Computed values

[DFT-PBEsol] Al₈C₃N₄ in R3̄m, Ag_Al (next to 3 C), 1 out of 24: near-Fermi-level density of states (DOS, window half-width ≈ 0.4 eV) = 0.115 states/eV per atom
[HISS] V₂GaC MAX phase, (101̄0) surface plane, 12.6 Å thick film: WF = 3.77 eV